First-principles data

* Ge(100)-(2×1), with one H on each dimer atom, band of the bend of GeH bonded to three Ge (8 modes per cell) at the reacting site before the step Ge-H* + Hf(NMe2)4 → Ge-Hf(NMe2)3* + HNMe2, 1.3 nm² cell: r²SCAN+rVV10 (remark: not checked against measurements; this method's intensities are noisy on Si and Ge, and weak ones by twofold or more) IIR per cell (E ⊥ surface) 1.7 km/mol
* otherwise H-covered 4H-SiC(000-1) with bilayer steps, band of the antisymmetric Si-H stretch of SiH3 bonded to Si (one mode per cell) at the reacting site after the step SiH4(g) → SiH3* + H* (at an atom of a step's edge and the lower terrace's nearest (bare Si and bare C); with very narrow terraces), 2.6 nm² cell: rev-vdW-DF2 (remark: not checked against measurements; the product may have lower forms) IIR per cell (E ⊥ surface) 0.0 km/mol
* α-cristobalite SiO2(101) surface with 4.9 single silanol groups per nm², band of the bend of OH bonded to Si (mixed with the motion of the slab's own bonds; the 3rd highest in wavenumber of 3 such; one mode per cell) at the reacting site after the step O-H* + HfCp(NMe2)3 → O-Hf(C5H5)(NMe2)2* + HNMe2, lateral cell size 1.6 nm²: rev-vdW-DF2 (remark: not checked against measurements; the product may have lower forms) IIR per cell (E ⊥ surface) 3.6 km/mol
* clean Si(001)-(2×1) surface, band of the symmetric Si-H stretch of SiH2 bonded to Si (one mode per cell) at the reacting site after the step Si2H6(g) → Si2H5* + H* (at the two atoms of one dimer (bare Si and bare Ge)), lateral cell size 2.4 nm²: DFT (PBEsol) (remark: not checked against measurements; the product may have lower forms; rough, from few k-points) in-plane IR intensity per cell (x + y) 9.0 km/mol